First-principles data

a single gas-phase pair of neutral Ni and La atoms (lowest electronic state found, relative to the separated-atom limit) was studied in scalar-relativistic r2SCAN (remark: not checked against measurements), where its interaction energy (0.3 Å apart) equals 9457.5 eV, its interaction energy (0.35 Å apart) equals 6347.2 eV, its interaction energy (0.4 Å apart) equals 4436.2 eV, its interaction energy (0.45 Å apart) equals 3111.4 eV, its interaction energy (0.5 Å apart) equals 2216.5 eV and its interaction energy (0.6 Å apart) equals 1210.0 eV.